DFT results

cubic Co25Ni4 in I-43m by r2SCAN -> K0 213 GPa
Na2Pd(NO3)4 in P21/c by r2SCAN -> K0 24 GPa
triclinic Cd(H2PO3)2·H2O in P-1 by r2SCAN+rVV10 -> K0 37 GPa
orthorhombic Mn2TeSe2 in Immm by r2SCAN -> K0 43 GPa